Simulation summary

Calculations on an O vacancy with 2 N replacing 2 neighboring O near the a-SiO<sub>2</sub>/a-InGaZnO<sub>4</sub> interface (model 2) (0.5 Å into the amorphous InGaZnO4 from interface 2) with HISS (remark: one site in one model; the defect moves or rebonds away from this site; a lower structure may be missing; includes a wider rearrangement of the stack; an unsure charge correction; not checked against measurements) yield a passivation reaction energy (negative if exothermic) exchanging atoms with N2 molecules and O2 molecules (Fermi level at mid-gap of amorphous InGaZnO4) of 6.47 eV.